{"compound": "Al₃AsP₂", "space_group": "P3m1", "system": "uniaxial strain ε = -3.6% along [0001]", "method": "r2SCAN+D3(BJ)-ATM", "softest optical mode frequency at q = 0 (negative if unstable) [1/cm]": 79.93, "mean high-frequency relative permittivity": 7.596, "orientationally averaged refractive index in the long-wavelength limit": 2.756, "signed birefringence (n_ε − n_ω)": -0.040}
{"compound": "O₄TiW", "space_group": "I-4m2", "system": "+2% isotropic strain within the (001) plane", "method": "PBEsol+U", "density of states N(E) averaged over approximately E_F ± 0.2 eV [states/eV per atom]": 0.386, "strain-induced change in total energy [meV/atom]": 17.85, "direction-averaged in-plane stress σ_ip (positive for tension) [GPa]": 12.66}